Calculated properties

O_Sb at the Sb core of the 90° Shockley partial dislocation in aluminium antimonide (F-43m, cubic) (Burgers vector 1/6⟨112⟩, line along ⟨110⟩, glide plane (111), core structure: glide set, with the double-period reconstruction, one defect per 17.5 Å of line) was studied in r²SCAN (remark: this method missed its lab check in Si; includes the potential of a charged line, which depends on the cell), where its Eb to the dislocation (q = -1, Eb > 0 attractive) equals 2.40 eV.
Ta on Si's site at the perfect 60° dislocation in Si (Fd-3m) (Burgers vector 1/2⟨110⟩, line along ⟨110⟩, glide plane (111), core structure: glide set, with a 5/7 ring and its core atoms paired along the line, one defect per 15.4 Å of line) was studied in HSE06 on r²SCAN geometries (remark: the same calculation in r2SCAN missed its lab check), where its binding energy to the dislocation (positive = attractive) for a mid-gap Fermi level, charge state +1 at the core and 0 in the bulk equals 1.84 eV, its Eb to the dislocation (q = +1, Eb > 0 attractive) equals 2.05 eV and its Eb to the dislocation (q = 0, Eb > 0 attractive) equals 1.72 eV.